{"compound": "Cs2Al2P2S", "space_group": "C2/m", "system": "Va_{S} (q = 0), 35-atom cell", "method": "TASK", "calculated maximum gap around the Fermi energy [eV]": 1.693, "calculated energy of the lowest unoccupied state relative to the highest occupied state [eV]": 1.693}
{"compound": "Al2S3", "space_group": "C2/m", "method": "AM05", "calculated maximum gap around the Fermi energy [eV]": 1.663, "calculated energy of the lowest unoccupied state relative to the highest occupied state [eV]": 1.663, "lab value": "Al2S3 (wurtzite): band gap = 4.1 eV (298 K)"}